Calculated properties

According to r²SCAN+SOC, Sc_{Hf} (site 2 of 2) in Hf₃Ta₂NbC₆ in P3̄m1, #164 (substituted fraction x = 1/9) has an average DOS within approximately ±0.4 eV of the Fermi level of 0.260 states/eV per atom.
According to HSE03+SOC, Rb_{Cs} in Cs₂CaCd₂Te₄ in P1̄, #2 (substituted fraction x = 1/8) has a computed widest gap in the density of states around E_F of 1.915 eV and a computed occupied-unoccupied gap of 1.915 eV.